[DFT (PBE)] AlGaB2P4 (space group P-42m) (remark: doubtful: the cell and its end members may not have kept one structure): energy of mixing from AlGa3P4 and AlB3P4 in the P-43m structure = 76.88 meV/atom